crystal; case; theory; remark; F–Ti bond length to the surface [angstrom]; height along the surface normal, measured from the adsorbate-free slab's topmost heavy atom [angstrom]
bare C54-TiSi2(001); F atom (bonded to Ti of the surface) of reacted CF (split into C (on Si and Ti) and F (on Ti)), coverage 0.64 per nm²; r²SCAN+rVV10; "the thin slab distorts; the surface is metastable, as it has a lower form; other products may be lower"; 1.80; 1.9